DFT results

DFT (r2SCAN) predicts that a neutral Zr vacancy in Zr2MoSi6 in C222 (36-atom cell) has a mean outward shift of the defect site's first shell of neighbours of -0.072 Å and a largest shift of a host atom of 0.181 Å. DFT (r2SCAN) predicts that a neutral missing In atom (v_In) in In1 Mg2 Rh3 in Cmmm (54-atom cell) has a mean outward shift of the defect site's first shell of neighbours of -0.079 Å and a largest shift of a host atom of 0.092 Å. DFT-PBEsol predicts that a neutral missing P atom (v_P) (5-fold site) in Cu3 P2 Y1 in P1̄ (24-atom cell) has a mean outward shift of the defect site's first shell of neighbours of -0.113 Å and a largest shift of a host atom of 0.229 Å. DFT (r2SCAN) predicts that a neutral missing Al atom (v_Al) (site 1 of 2) in Al2 Ga5 In1 Sb8 in P1 (32-atom cell) has a mean outward shift of the defect site's first shell of neighbours of -0.280 Å and a largest shift of a host atom of 0.488 Å. DFT (r2SCAN) predicts that a neutral Ga-on-P antisite (Ga_P) (site 3 of 3) in As1 Ga8 P6 Sb1 in Amm2 (32-atom cell) has a mean outward shift of the defect site's first shell of neighbours of 0.051 Å and a largest shift of a host atom of 0.120 Å. DFT (r2SCAN) predicts that a neutral missing Nb atom (v_Nb) (next to 8 Nb) in Nb3 Ti1 in Fm3̄m (32-atom cell) has a mean outward shift of the defect site's first shell of neighbours of -0.259 Å and a largest shift of a host atom of 0.259 Å. DFT (r2SCAN) gives a neutral Si vacancy in ThCr2Si2-type LaCo2Si2 in I4/mmm (25-atom cell) a mean outward shift of the defect site's first shell of neighbours of 0.084 Å and a largest shift of a host atom of 0.128 Å. DFT (r2SCAN) predicts that a neutral Sc-on-Ir antisite (Sc_Ir) in In3 Ir2 Sc3 in P6̄2m (24-atom cell) has a mean outward shift of the defect site's first shell of neighbours of 0.100 Å and a largest shift of a host atom of 0.369 Å.